Calculated properties

- amorphous InGaZnO4 generated with a cooling rate of 3 K/ps, O atom (bonded to 1 In, 1 Ga and 1 Zn; 3.68 Å from the defect) at an O vacancy (charge 0; the missing O was bonded to 1 In, 1 Ga and 1 Zn; nearest metals In at 1.7 Å, Zn at 2.0 Å, Ga at 2.1 Å, Zn at 2.8 Å and Ga at 3.1 Å): LAK on r2SCAN geometries (remark: such values missed their lab check; a learned potential made the glass; it may ionize in a larger cell) ¹⁷O quadrupolar coupling constant C_Q 3.01 MHz